First-principles data

crystal	symmetry	theory	formation energy [eV per atom]
inverse perovskite PbBa3O	-	DFT (PBEsol)	-1.47
WMgBa2Se6	Fm-3m, cubic	DFT-LDA	-1.13